Simulation summary

rutile SnO₂, defect pair of fluorine incorporated on the oxygen sublattice and aluminum incorporated on the tin sublattice (FO–AlSn), charge +1, spin 1/2, about Cs symmetry, nucleus: Sn with 6 O at 2.02 to 2.24 Å, 2.24 Å from the atom with the most spin
functional: PBEsol on HSE06 geometries
remark: the isotropic part lacks core polarization
isotropic ¹¹⁹Sn hyperfine coupling constant A_iso: 111 MHz
anisotropic part (A∥ − a)/2 of the ¹¹⁹Sn hyperfine interaction: 3.30 MHz

low quartz (SiO₂), defect pair of an interstitial copper atom and tin incorporated on the silicon sublattice (Cuᵢ–Sn_Si), charge +2, spin 1/2, about C1 symmetry, nucleus: Sn with 4 O at 1.86 to 2.00 Å, part of the defect, 2.98 Å from the atom with the most spin
functional: DD-PBE0 on HSE06 geometries
remark: the isotropic part lacks core polarization
isotropic ¹¹⁹Sn hyperfine coupling constant A_iso: 26.1 MHz
anisotropic part (A∥ − a)/2 of the ¹¹⁹Sn hyperfine interaction: -1.13 MHz

Si-I, defect pair of an interstitial copper atom and tin on a lattice site (Cuᵢ–Sn_Si), charge 0, spin 1/2, about C2v symmetry, nucleus: Sn with 4 Si at 2.53 to 2.59 Å and 1 Cu at 2.77 Å, part of the defect, 2.77 Å from the atom with the most spin
functional: PBEsol on HSE06 geometries
remark: probably depends on the cell's size; the isotropic part lacks core polarization
isotropic ¹¹⁹Sn hyperfine coupling constant A_iso: -240 MHz
anisotropic part (A∥ − a)/2 of the ¹¹⁹Sn hyperfine interaction: 0.08 MHz

m-HfO₂, defect pair of tin incorporated on the hafnium sublattice and carbon incorporated on the oxygen sublattice (SnHf–CO), charge +1, spin 1/2, on the O site with 3 Hf at a mean 2.08 Å, about C1 symmetry, nucleus: Sn with 5 O at 2.06 to 2.19 Å and 1 C at 2.14 Å, part of the defect, 2.14 Å from the atom with the most spin
functional: r2SCAN on HSE06 geometries
remark: this charge is never the stable one; the isotropic part lacks core polarization
isotropic ¹¹⁹Sn hyperfine coupling constant A_iso: 780 MHz
anisotropic part (A∥ − a)/2 of the ¹¹⁹Sn hyperfine interaction: 10.7 MHz